1. CaCdAsI (Pmm2, #25), +3% [001] uniaxial strain, lateral dimensions fixed: PBEsol avg. NN distance r$_{NN}$ 2.759 Å, shortest bond length from Cd to its first coordination sphere 2.547 Å, distance from cadmium to the furthest atom in its first coordination sphere 2.547 Å
2. GeBi$_2$S$_4$, sheet: r2SCAN avg. NN distance r$_{NN}$ 2.698 Å, vertical distance between the top and bottom atoms 10.30 Å, lattice constant a 3.936 Å, average distance from the S site to its first coordination shell 2.866 Å
3. InGa$_5$P$_6$ (P3m1, #156), +1.8% shear, axes [1-100] and [11-20]: r2SCAN avg. NN distance r$_{NN}$ 2.378 Å, shortest bond length from In to its first coordination sphere 2.471 Å, distance from indium to the furthest atom in its first coordination sphere 2.552 Å
4. HfTi7N4 (Imm2), +1.5% shear strain between [010] and [001]: PBEsol avg. NN distance r$_{NN}$ 2.059 Å, shortest bond length from N to its first coordination sphere 2.032 Å, distance from nitrogen to the furthest atom in its first coordination sphere 2.166 Å